First-principles data

Formula, Method, Remark, Result
CH3CH2O on Ni(111), rev-vdW-DF2, -, nearest-neighbour O_ads–Ni_surf distance 1.95 angstrom; carbon–hydrogen bond length in the adsorbate 1.10 angstrom; d(C–C) in the adsorbate 1.51 angstrom; carbon–oxygen bond length in the adsorbate 1.45 angstrom
O2 adsorbed on Ni-terminated δ-Ni2Si(100) (axes b < a < c), rev-vdW-DF2, "some starts fell apart, so it may be short-lived", nearest-neighbour O_ads–Ni_surf distance 1.79 angstrom; nearest-neighbour O_ads–Si_surf distance 1.70 angstrom; d(O–O) in the adsorbate 1.50 angstrom